Simulation summary

Ga₂BAs₃ (Imm2, orthorhombic), (100) facet, film thickness 5.7 Å
functional: PBE
calculated band gap: 0.23 eV

cubic SrTiO₃, neutral Sr vacancy, cell size N_atoms = 40
functional: PBEsol
average outward displacement of the defect's nearest neighbors: 0.080 Å
largest displacement of a host atom: 0.080 Å